## TlLaI (space group R-3m)
r2SCAN+rVV10 results
effective mass of electrons: 0.67 m_e

## Ba5In4Sb6 (space group Pmmn)
r2SCAN+rVV10 results
effective mass of electrons: 0.44 m_e

## monoclinic CeTeO5 (space group C2/c)
r2SCAN results
effective mass of electrons: 15.00 m_e

## VOF3 (space group P21/c)
r2SCAN+rVV10 results
effective mass of electrons: 9.70 m_e

## Cd3MnS4 (space group P-43m)
r2SCAN+rVV10 results
effective mass of electrons: 0.22 m_e

## Ba2CdP2 (space group Cmc21)
r2SCAN+rVV10 results
effective mass of electrons: 0.28 m_e

## tetragonal CaGeP2 (space group I-42d)
r2SCAN results
effective mass of electrons: 0.55 m_e

## rhombohedral Pa2O2Se2S (space group R-3m)
r2SCAN+rVV10 results
effective mass of electrons: 1.10 m_e